As1 Ga2 In2 Sb3 in Amm2, tin-for-gallium substitution (SnGa) (next to 4 Sb), 12.5% Sn / r2SCAN / lattice parameter a: 4.439 Å / b-axis length: 8.883 Å / cell parameter along the c axis: 12.57 Å / average bond length at the dopant site (4 nearest neighbors): 2.821 Å / relative change in mean atomic volume: 2.088 %
eta2-AlCu, cadmium-for-aluminum substitution (CdAl) (next to 5 Al and 6 Cu), 1 in 15 / r2SCAN / lattice parameter a: 12.04 Å / b-axis length: 4.074 Å / cell parameter along the c axis: 6.903 Å / average bond length at the dopant site (11 nearest neighbors): 2.792 Å / relative change in mean atomic volume: 1.334 %